Calculations on a substitutional Tc impurity at the Hf site in monoclinic HfO₂ (P2₁/c) (charge 0, spin 3/2, about C1 symmetry, nucleus: O with 1 Tc at 2.13 Å and 3 Hf at 2.15 to 2.27 Å, 2.13 Å from the atom with the most spin) with HSE06 hybrid DFT yield a ¹⁷O HFC principal value Aii (lowest in magnitude) of -0.18 MHz, a ¹⁷O principal hyperfine coupling constant (middle by magnitude) of -4.89 MHz, a largest-magnitude principal value of the ¹⁷O hyperfine tensor of -5.98 MHz and a core-polarisation term of the isotropic ¹⁷O HFCC of 1.50 MHz.
Calculations on a substitutional C impurity at the O site neighboring a substitutional N impurity at the O site (CO–NO) in corundum (Al2O3) (charge state 0, C1 symmetry) with HSE06 at r²SCAN's lattice yield a N-C bond distance at the defect site of 1.538 angstrom.
Calculations on the reaction AlCl3(g) → AlCl2* + Cl* (dissociative adsorption; AlCl2 goes to the N rest atom and Cl to the Al adatom) at an adatom and the nearest rest atom (bare Al and bare N) on clean AlN(000-1)-(2×2) surface with Al adatoms (cell area 1.00 nm²) with r²SCAN+rVV10 yield a saddle-point distance R(Al···N) of the bond formed in the reaction of 1.78 angstrom, a saddle-point distance R(Cl···Al) of the bond formed in the reaction of 2.17 angstrom and a saddle-point distance R(Al···Cl) of the bond broken in the reaction of 3.41 angstrom.
Calculations on one Si adatom on a diamond(111) surface whose top C atoms each carry one H with transition-state theory on r²SCAN+rVV10 (remark: this method missed its lab check on barriers; the prefactor is assumed, and may be tenfold off; only a scale, as the barrier is under 3 kT) yield a surface-diffusion hop rate per path, lowest-barrier direction, 100 °C of 3.9e+11 s⁻¹, a surface-diffusion hop rate per path, lowest-barrier direction, 250 °C of 1.3e+12 s⁻¹ and a surface-diffusion hop rate per path, lowest-barrier direction, 400 °C of 2.7e+12 s⁻¹.